Within r2SCAN, Ag_i migration in fluorite-type CaF2 (space group Fm-3m) (1+ charge state) (remark: r2SCAN's barrier changed by -0.33 eV from the smaller supercell to the larger, so it may not be converged in the cell's size) is found to have a 3D migration barrier of 2.12 eV.